Simulation summary

crystal & symmetry & system & theory & remark & Cl 2p core-level binding energy shift relative to substitutional Cl on the S site in charge state +1 [eV] \\
\hline
zinc-blende ZnS & F-43m, no. 216 & Cl(S)–Va(Zn) center, charge -1, atom: Cl with 3 Zn at 2.44 Å, part of the defect & HSE06 ΔSCF on r2SCAN geometries & such values missed their lab check, which had only other elements & -1.07 \\